With rev-vdW-DF2, we obtain for the band of the rock of SiH2 bonded to Cl and Si (mixed with the motion of the slab's own bonds; one mode per cell) at the reacting site after the step SiH3Cl(g) → SiH2Cl* + H* (at the two atoms of one dimer (bare Si and bare Si)) on silicon (001) (clean, 2x1 reconstruction) (in-plane cell area of 2.4 nm²) (remark: not checked against measurements; the product may have lower forms) an infrared intensity per cell for polarization perpendicular to the surface of 1.6 km/mol. Calculations on the band of the symmetric Si-C stretch of CH3 bonded to Si (mixed with the motion of the slab's own bonds; 4 modes per cell) on trimethylsilylated α-cristobalite SiO<sub>2</sub>(101) (2.4 OSiMe3/nm², 2.4 OH/nm²) (in-plane cell area of 1.6 nm²) with rev-vdW-DF2 (remark: not checked against measurements; one of several forms of this termination; less sure, as it couples to atoms that were held) yield an infrared intensity per cell for polarization perpendicular to the surface of 15 km/mol.